Computed values

formula, space group, system, theory, calculated bandgap energy [eV]
Mg2Hg2Zn3S7, "Cm, monoclinic", -, HSE, 2.42
Pb7SnS6Se2, "P2/m, monoclinic", "+3% (100) biaxial strain, out-of-plane dimension fixed", HSE, 0.72